Calculated properties

Formula & System & Method & Remark & Result \\
\hline
Si3Ge (space group P-4m2) with 4.17% of the Si atoms replaced by Bi (1.5×10²¹ cm⁻³) & ordered alloy, periodic array of neutral dopants, site beside 2 Si and 2 Ge, at the undoped r2SCAN lattice, site symmetry mm2, no spin-orbit coupling & r²SCAN & not checked against measurements; another form is close in energy, and other methods may prefer it; the sampled k-points may miss some valleys & height of the Fermi level above the conduction band bottom in the undoped crystal with the same free-electron density and a uniform neutralising background 0.534 eV \\
iodine adatom layer on (110)-oriented tetragonal-phase MoSi2 with Mo/Si surface termination & 1.25 nm² cell & r²SCAN+rVV10//rev-vdW-DF2 & not checked against measurements & ΔEf per adsorbate at 5.6 nm^-2 vs. I2(g), mean -1.85 eV; ΔEf per adsorbate at 6.4 nm^-2 vs. I2(g), mean -1.66 eV; ΔEf per adsorbate at 7.2 nm^-2 vs. I2(g), mean -1.52 eV \\
amorphous SiO2 with 4.1 OH/nm² & reaction Ru(tmm)(CO)3 → Ru(tmm)(CO)2* + CO (Ru(tmm)(CO)3 = tricarbonyl(trimethylenemethane)ruthenium) at a full inhibitor layer of butanoic acid (bound by nPrCOOH + OH* → C4H7O2* + H2O; 3.4 per nm²), 1.45 nm² cell, gas at 10 Pa & transition-state theory on HSE06-D3(BJ)//r²SCAN+rVV10 & not checked against measurements; an unconfirmed saddle; one patch of a glass that a learned potential made; the separated products may be too high; the slab has a lower form; with estimated vibrations & log₁₀ of the net reaction rate per surface site (s⁻¹) at 150 °C, side reactions ignored -19.1; log₁₀ of the net reaction rate per surface site (s⁻¹) at 250 °C, side reactions ignored -15.7; log₁₀ of the net reaction rate per surface site (s⁻¹) at 350 °C, side reactions ignored -13.4 \\
bond scission of adsorbed CH2CH that gives CH2* and CH* on the Si-terminated (110) surface of Mo3Si & - & harmonic transition-state theory on optB88-vdW//rev-vdW-DF2 & the same calculation in rev-vdW-DF2 missed its lab check on barriers & log10 of the forward rate coefficient in s⁻¹ at 200 °C 0.6; log10 of the forward rate coefficient in s⁻¹ at 300 °C 2.7; log10 of the forward rate coefficient in s⁻¹ at 400 °C 4.3; log10 of the reverse reaction rate per site in s⁻¹ at unit coverages and 300 °C 5.4 \\